First-principles data

## aqueous [NbO(O2)2(H2O)2]⁻ ion, roughly pentagonal bipyramidal, singlet, ligand bound by 4 O; ligand, in any protonation state: peroxide
B3LYP-D4/C-PCM with 12 explicit outer waters results
mean niobium–ligand oxygen bond length: 2.018 Å
average Nb=O bond length: 1.771 Å
Nb–water bond distance (avg.): 2.275 Å
nHB donated to outer-shell waters: 4
total number of HBs accepted from the outer solvating waters: 7